Relaxed structures from a DFT study of interstitial H in amorphous InGaZnO4 (cooled at 270 K/ps)

They can include metastable forms and reference structures, such as a clean host or a free molecule. Learned potentials proposed many of the starting structures, and made any amorphous part.

A periodic cell (Ga24HIn24O96Zn24, charge +1), relaxed in r2SCAN:
169
Lattice="12.8965 0 0 0 12.8965 0 0 0 12.8965" pbc="T T T"
In 8.708 0.398 0.095
O 0.62 0.57 0.055
O 0.598 4.672 0.136
O 12.252 7.103 0.08
Zn 10.427 7.733 0.069
In 6.289 8.186 0.062
In 0.418 8.893 0.14
In 0.016 2.569 0.196
O 6.222 2.436 0.327
Zn 5.457 4.393 0.378
Ga 3.104 7.43 0.549
In 3.439 11.035 0.502
O 6.851 5.798 0.674
O 10.518 9.557 0.764
Zn 8.625 9.996 0.815
O 5.26 10.135 0.842
Ga 0.228 11.92 0.855
O 9.857 5.995 1.18
In 11.88 5.382 1.272
O 4.721 7.572 1.311
Zn 3.38 1.891 1.45
O 8.941 2.019 1.377
O 4.378 0.025 1.496
O 11.579 3.349 1.645
O 4.1 3.932 1.629
In 2.154 4.71 1.637
O 7.537 8.646 1.628
O 1.779 11.292 1.621
In 6.303 11.78 1.622
O 8.512 11.77 1.649
O 1.514 2.617 1.771
O 1.812 6.795 1.761
In 7.057 2.337 2.192
O 11.911 11.706 2.172
O 12.837 9.068 2.363
Ga 10.273 2.529 2.543
Zn 6.701 5.825 2.555
Zn 4.824 9.098 2.599
Ga 11.124 9.95 2.566
O 6.819 0.464 3.024
Zn 9.999 6.772 3.053
Zn 0.571 7.38 3.188
Zn 1.384 10.229 3.153
O 11.904 6.103 3.267
O 10.533 0.912 3.432
O 3.064 9.262 3.402
O 6.715 3.87 3.477
O 5.056 5.934 3.548
Zn 7.94 8.487 3.455
O 9.982 8.666 3.464
O 5.355 11.104 3.514
O 3.518 1.966 3.555
O 8.181 6.418 3.713
In 8.758 12.438 3.708
In 4.688 0.204 3.826
In 4.5 3.918 3.813
O 2.193 4.478 3.776
In 1.338 2.298 3.863
O 0.774 0.156 4.035
O 9.714 3.493 4.032
Ga 11.864 12.551 3.953
O 10.613 11.127 4.122
O 6.033 8.6 4.314
O 7.997 10.501 4.347
O 12.382 2.959 4.697
Zn 11.667 4.788 4.711
Ga 5.471 6.974 4.95
Ga 6.267 10.377 4.947
In 8.232 4.721 4.967
O 1.275 7.674 5.049
Ga 2.924 8.749 5.108
O 0.89 10.435 5.126
O 5.503 1.635 5.244
O 8.566 0.851 5.391
O 3.385 12.509 5.423
In 10.405 1.935 5.464
In 2.314 5.564 5.53
In 9.655 9.8 5.486
Ga 1.56 12.195 5.486
O 3.805 7.169 5.687
O 11.608 0.204 5.859
Zn 3.726 2.037 5.945
O 3.966 4.114 5.936
O 10.186 5.517 5.884
O 1.698 2.183 6.03
O 11.413 8.661 5.994
Ga 7.09 1.671 6.141
O 6.628 6.038 6.077
Ga 0.318 8.94 6.12
O 0.29 5.044 6.281
O 8.834 8.053 6.514
Ga 0.12 3.15 6.559
O 7.799 3.377 6.556
Ga 10.465 7.196 6.612
O 6.06 11.072 6.578
H 5.973 5.676 6.715
O 3.307 9.589 6.675
Zn 4.142 11.358 6.874
O 11.165 3.045 7.057
O 9.293 11.12 7.051
O 1.348 12.421 7.285
In 11.036 12.05 7.516
O 2.588 5.702 7.649
Zn 3.838 7.862 7.612
Zn 7.516 11.772 7.668
O 6.764 0.869 7.76
Ga 7.643 7.397 7.779
O 0.668 8.295 7.83
Zn 1.946 1.278 7.928
Ga 3.813 4.21 7.88
O 5.841 7.886 7.851
O 3.813 2.193 7.986
Zn 7.049 4.379 8.023
In 0.564 6.215 8.049
In 10.246 4.68 8.067
O 11.277 6.696 8.231
O 8.406 5.716 8.287
O 0.653 2.798 8.428
O 5.359 4.969 8.507
O 12.284 10.693 8.546
O 4.173 12.421 8.591
Ga 5.217 1.069 8.702
Ga 1.016 11.495 8.85
O 10.666 0.481 9.077
O 7.762 8.543 9.276
In 12.079 8.707 9.352
O 3.775 7.797 9.545
Ga 5.799 8.519 9.621
O 2.303 10.45 9.617
O 7.898 11.888 9.553
O 0.914 0.253 9.723
O 10.668 3.523 9.712
In 12.105 1.82 9.846
O 3.141 4.157 9.769
Ga 1.349 3.846 9.863
O 0.427 5.39 9.935
Ga 3.918 11.251 9.976
Ga 9.212 0.07 10.131
O 5.392 10.225 10.23
O 5.528 1.664 10.415
In 4.409 5.957 10.485
Zn 2.365 8.674 10.506
O 10.521 9.199 10.62
Ga 8.776 8.593 10.743
O 0.554 8.16 10.848
Zn 4.143 2.99 10.935
O 8.558 1.597 11.067
O 0.924 2.57 11.088
O 5.882 7.393 11.109
Zn 6.933 11.173 11.053
Ga 9.822 3.021 11.254
In 2 0.682 11.44
Zn 6.936 2.884 11.378
O 5.454 4.361 11.371
O 3.566 12.116 11.589
Zn 0.808 6.221 11.666
O 9.816 12.152 11.706
O 8.52 4.12 11.845
O 9.039 7.106 11.791
O 11.238 2.051 11.865
O 7.779 9.631 11.947
Zn 10.927 10.654 11.902
O 2.859 6.259 12.024
O 3.452 1.875 12.344
O 12.79 10.758 12.342
Zn 5.173 0.811 12.375
O 6.736 12.514 12.518
O 2.527 9.076 12.687
Ga 8.5 5.662 12.789

A periodic cell (Ga24HIn24O96Zn24, charge +1), relaxed in HSE06:
169
Lattice="12.8965 0 0 0 12.8965 0 0 0 12.8965" pbc="T T T"
In 8.688 0.385 0.106
O 0.609 0.573 0.054
O 12.273 7.098 0.081
Zn 10.446 7.723 0.074
In 6.28 8.198 0.063
In 0.419 8.894 0.125
In 0.017 2.569 0.194
O 0.599 4.661 0.158
O 6.218 2.45 0.34
Zn 5.453 4.403 0.384
Ga 3.096 7.423 0.539
In 3.438 11.037 0.501
O 6.866 5.785 0.682
O 10.507 9.552 0.771
Zn 8.614 9.985 0.836
O 5.248 10.149 0.856
Ga 0.236 11.924 0.868
O 9.868 5.998 1.171
In 11.873 5.369 1.263
O 4.715 7.579 1.286
O 8.93 1.993 1.385
O 4.38 0.035 1.507
Zn 3.372 1.897 1.455
O 11.555 3.34 1.617
O 4.079 3.945 1.627
O 7.509 8.642 1.636
O 1.795 11.312 1.623
In 6.287 11.792 1.632
In 2.135 4.695 1.665
O 8.486 11.764 1.658
O 1.5 2.61 1.795
O 1.83 6.771 1.758
In 7.057 2.336 2.195
O 11.932 11.694 2.19
O 12.845 9.063 2.349
Ga 10.271 2.513 2.535
Zn 6.706 5.83 2.561
Zn 4.828 9.086 2.599
Ga 11.133 9.943 2.565
O 6.823 0.473 3.018
Zn 10.006 6.767 3.054
Zn 1.396 10.217 3.135
O 11.91 6.087 3.245
Zn 0.575 7.369 3.169
O 10.53 0.899 3.429
O 3.072 9.253 3.408
O 6.695 3.863 3.465
O 5.058 5.946 3.549
Zn 7.944 8.484 3.46
O 9.984 8.664 3.457
O 5.371 11.123 3.526
O 3.525 1.98 3.572
O 8.188 6.404 3.715
In 8.75 12.434 3.708
In 4.689 0.211 3.832
In 4.486 3.943 3.798
O 2.195 4.482 3.791
In 1.34 2.284 3.88
O 9.693 3.465 4.021
Ga 11.857 12.545 3.964
O 0.762 0.154 4.065
O 10.608 11.12 4.116
O 6.029 8.602 4.322
O 8.008 10.498 4.359
O 12.383 2.953 4.688
Zn 11.677 4.791 4.715
Ga 6.276 10.378 4.946
In 8.229 4.707 4.951
Ga 5.458 6.978 4.956
O 1.274 7.668 5.042
Ga 2.912 8.742 5.108
O 0.903 10.414 5.126
O 5.508 1.59 5.26
O 8.569 0.849 5.385
O 3.382 12.496 5.405
In 10.402 1.929 5.451
In 2.317 5.549 5.546
In 9.664 9.809 5.491
Ga 1.568 12.17 5.487
O 3.796 7.168 5.709
O 11.579 0.197 5.866
Zn 3.74 2.062 5.934
O 3.987 4.119 5.925
O 10.169 5.521 5.853
O 1.697 2.212 6.035
O 11.403 8.649 5.98
Ga 7.094 1.662 6.143
O 6.61 6.043 6.075
Ga 0.304 8.92 6.103
O 0.272 5.048 6.267
O 7.772 3.383 6.531
O 8.844 8.067 6.525
Ga 0.107 3.159 6.551
Ga 10.457 7.186 6.599
O 6.078 11.063 6.579
H 5.955 5.696 6.713
O 3.321 9.609 6.651
Zn 4.166 11.383 6.864
O 11.148 3.064 7.024
O 9.316 11.117 7.057
O 1.358 12.423 7.279
In 11.038 12.058 7.532
O 2.532 5.616 7.643
Zn 3.891 7.952 7.606
Zn 7.53 11.771 7.677
O 6.771 0.878 7.769
Ga 7.663 7.41 7.79
O 0.629 8.275 7.817
Zn 1.935 1.292 7.912
Ga 3.809 4.197 7.881
O 5.87 7.905 7.867
O 3.818 2.191 7.98
Zn 7.041 4.401 7.997
In 0.54 6.199 8.042
In 10.242 4.681 8.053
O 11.268 6.661 8.204
O 8.411 5.718 8.268
O 0.627 2.799 8.427
O 5.346 4.966 8.507
O 12.301 10.711 8.546
O 4.199 12.418 8.602
Ga 5.223 1.074 8.706
Ga 1.035 11.509 8.847
O 10.686 0.472 9.1
O 7.776 8.53 9.299
In 12.1 8.74 9.356
O 3.784 7.789 9.528
Ga 5.818 8.521 9.639
O 2.313 10.449 9.606
O 7.92 11.895 9.565
O 0.94 0.262 9.721
O 10.641 3.506 9.679
In 12.107 1.832 9.848
O 3.139 4.146 9.774
Ga 1.35 3.844 9.852
O 0.428 5.386 9.928
Ga 3.921 11.254 9.982
Ga 9.226 0.077 10.152
O 5.394 10.225 10.237
O 5.53 1.675 10.416
In 4.409 5.958 10.47
Zn 2.375 8.664 10.501
O 10.533 9.207 10.61
O 0.553 8.177 10.84
Ga 8.793 8.593 10.757
Zn 4.146 2.994 10.946
O 8.566 1.596 11.084
O 0.926 2.572 11.083
O 5.866 7.401 11.122
Zn 6.943 11.172 11.055
Ga 9.82 3.022 11.237
In 1.991 0.684 11.449
Zn 6.937 2.895 11.394
O 5.439 4.377 11.378
O 3.538 12.104 11.593
Zn 0.807 6.215 11.66
O 9.82 12.165 11.731
O 11.256 2.086 11.841
O 8.531 4.126 11.84
O 9.056 7.106 11.794
Zn 10.92 10.654 11.917
O 2.85 6.301 11.983
O 7.785 9.625 11.954
O 3.445 1.863 12.342
Zn 5.175 0.825 12.386
O 12.781 10.756 12.369
O 6.73 12.514 12.529
O 2.516 9.077 12.704
Ga 8.504 5.665 12.786
